| Crystal | Functional | Remark | Result |
|---|---|---|---|
| tetragonal PtS(110)/trigonal Sm2O2Se(01-11) junction | r2SCAN+rVV10 | - | work of separation 0.98 J/m²; shortest distance across 2.17 Å; interface dipole 1.69 eV |
| P4132 Ta3Al2C(110) on P-4m2 AlGaAs2(100) [zincblende (110)] | r2SCAN+rVV10 | this method failed a lab check: work of separation | work of separation 1.95 J/m² |
| SiO2(101) [I-42d]/rhombohedral YOF(0001) junction | r2SCAN+rVV10 | - | work of separation 0.38 J/m²; shortest distance across 1.63 Å; interface dipole 1.40 eV |
| zinc-blende BeTe(110)/stannite Ag2ZnSnS4(001) junction | r2SCAN+rVV10 | - | work of separation 0.33 J/m²; shortest distance across 2.81 Å; interface dipole -0.82 eV |